First-principles data

According to r2SCAN meta-GGA, the (001) surface of CoSeS (space group P213) (8.3 Å film) has a theoretical band gap of 0.00 eV.
At the DFT-LDA level, the (110) surface plane of ScHf₄Rh₅ (space group P4/mmm) (9.2 Å slab) shows a theoretical band gap of 0.00 eV.
According to HISS, a (010) film of silicon disulfide (t ≈ 12 Å, outermost S atoms replaced with Te) has a theoretical band gap of 2.88 eV.
At the HSE12 level, Ag₅Sn (space group Cmmm) shows a theoretical band gap of 0.00 eV.